Computed values

HfO4Zr in Pc, no. 7, (Sr_Hf + Va_O) complex, polar orthorhombic phase, Hf and Zr in alternate (001) planes, charge +1, spin 1/2, on the O site with 2 Hf and 1 Zr at a mean 2.11 Å, about C1 symmetry, nucleus: Sr with 7 O at 2.30 to 2.72 Å, part of the defect, 2.65 Å from the atom with the most spin / r²SCAN on HSE06 geometries (remark: this charge is never the stable one) / electric quadrupole coupling constant of strontium-87 -121 MHz / spin-up minus spin-down electron count in the atom's Voronoi cell 0.007 electrons